Zr in place of one Al atom 4.0 Å below the Al-terminated Al3Ti(110) surface by BEEF-vdW on rescaled rev-vdW-DF2 geometries (remark: the same calculation in rev-vdW-DF2 missed its lab check on pure metals) => substitution energy (Zr taken from solid Zr, Al returned to solid Al) 0.48 eV
Bi on Ti's site in amorphous Ti42Si8N50, mean over sites by r2SCAN meta-GGA (remark: not checked against measurements; a learned potential made the glass) => substitution energy (against bulk Bi and bulk Ti) 5.20 eV
one sulfur atom incorporated on the silicon sublattice of CoSi2 at 1.9 Å below the Co/Si-terminated (110) face by rev-vdW-DF2 (remark: this method missed its lab check on pure metals) => substitution energy (S taken from gaseous H2S minus H2, Si returned to solid Si) 0.82 eV, segregation energy (from the like site 3.8 Å deep, negative if this site is favored) 0.08 eV
Li substituted at the Ti position in non-crystalline TiB2, mean over sites by PBEsol on r²SCAN geometries (remark: not checked against measurements; a learned potential made the glass) => substitution energy (against bulk Li and bulk Ti) 2.04 eV
V substituted at the Ta position in non-crystalline Ru37Ta37N26, mean over sites by RPBE on r²SCAN geometries (remark: not checked against measurements; a learned potential made the glass; only 2 sites gave a value) => substitution energy (against bulk V and bulk Ta) 0.37 eV
substitutional Zr at a site 3.6 Å below the Cu(100) surface by rev-vdW-DF2 (remark: this method missed its lab check on pure metals) => substitution energy (Zr taken from solid Zr, Cu returned to solid Cu) 0.40 eV, segregation energy (from the like site 5.4 Å deep, negative if this site is favored) 0.09 eV
Ga substituted at the Ti position in non-crystalline Ti47N33O20, mean over sites by PBEsol on r²SCAN geometries (remark: not checked against measurements; a learned potential made the glass) => substitution energy (against bulk Ga and bulk Ti) 3.91 eV
Be substituted at the Ti position in non-crystalline Ru50Ti50, mean over sites by RPBE on r²SCAN geometries (remark: not checked against measurements; a learned potential made the glass; only 1 site gave a value) => substitution energy (against bulk Be and bulk Ti) 0.66 eV